Computed values

At the r²SCAN+rVV10 level, Bi5O7I [Ibca] shows a minimum Bi–O interatomic distance of 2.12 Å and a minimum O–I interatomic distance of 3.50 Å.